{"formula": "GaZr2Y", "sg": "#63", "case": "(110) facet, d_slab = 8.3 Å", "xc": "GGA-PBEsol", "DOS near E_F (about ±0.2 eV) [states/eV per atom]": 1.187}
{"formula": "Pd4Te", "sg": "#114", "case": "(001) facet, d_slab = 14.4 Å", "xc": "r2SCAN meta-GGA", "theoretical E_g [eV]": 0.00}
{"formula": "GdBi", "sg": "Fm-3m", "case": "(001) surface, 15.7 Å film", "xc": "SOGGA", "net spin moment [μ_B/atom]": 3.50}
{"formula": "UAsTe", "sg": "#129", "case": "P-on-Te substitution (PTe), 1 in every 8 substituted", "xc": "HSE06 hybrid DFT", "remark": "doubtful: it includes the strain energy of another functional's geometry", "energy of substitution [eV]": 0.37}
{"formula": "LaTiO3", "sg": "R-3c", "case": "Cl substituting for O, 1 in 18", "xc": "HSE06 hybrid DFT", "energy of substitution [eV]": 4.21}
{"formula": "Ni4Pt4Fe", "sg": "#139", "xc": "PBEsol+DMFT", "largest paramagnetic-state d-shell local moment at long times [μ_B]": 2.782, "max. d-shell μ_inst [μ_B]": 2.957}
{"formula": "CsPdO6I", "sg": "P312", "xc": "GGA-PBEsol", "remark": "doubtful", "harmonic mean of the directional hole effective masses [mₑ]": 5.152}
{"formula": "AgNi2GaF8", "sg": "Cmmm", "case": "neutral F vacancy (3-fold site), 24-atom cell, from the pure elements", "xc": "r2SCAN meta-GGA", "E_form [eV]": 5.35}
{"formula": "Mn2SrBaF12", "sg": "#166", "xc": "HSE06 hybrid DFT", "remark": "doubtful: it includes the strain energy of another functional's geometry", "formation enthalpy [eV/atom]": -3.12}
{"formula": "AlGa3PAs3", "sg": "#25", "case": "Cd-on-Ga substitution (CdGa) (next to 3 As and 1 P), 1 in every 12 substituted", "xc": "GGA-PBEsol", "theoretical maximum bandgap in the neighbourhood of the Fermi energy [eV]": 0.895, "theoretical energy gap between occupied and unoccupied states [eV]": 0.000}
{"formula": "TaZr2Se6", "sg": "#2", "case": "Br-on-Se substitution (BrSe) (next to 2 Ta and 1 Zr), 1 in every 24 substituted", "xc": "r2SCAN meta-GGA", "remark": "doubtful: it includes the strain energy of another functional's geometry", "energy of substitution [eV]": -0.46}
{"formula": "Sn2NbHfS8", "case": "neutral S vacancy (VS) (site 5 of 8) in a sheet, 36-site supercell, all Δμ = 0 relative to the elemental phases", "xc": "GGA-PBEsol", "E_form [eV]": 1.85}
{"formula": "Ga5AuTi6", "sg": "#71", "case": "W-on-Ti substitution (WTi) (next to 2 Au, 6 Ga and 4 Ti), 1 in every 18 substituted", "xc": "HSE06 hybrid DFT", "DOS near E_F (about ±0.4 eV) [states/eV per atom]": 0.517}
{"formula": "PdSi2P3", "sg": "#44", "case": "C-on-P substitution (CP) (next to 2 Pd and 2 Si), 1 in every 15 substituted", "xc": "r2SCAN meta-GGA", "energy of substitution [eV]": 1.79}
{"formula": "LaCo2SiN", "sg": "Cmcm", "xc": "DFT-LDA", "remark": "doubtful: it includes the strain energy of another functional's geometry", "formation enthalpy [eV/atom]": -0.90}
{"formula": "In2AuNi2", "sg": "#156", "case": "Pd-on-Au substitution (PdAu) (6-fold site), 1 in every 6 substituted", "xc": "PET-OMat-S (machine-learned potential)", "energy of substitution [eV]": 0.07}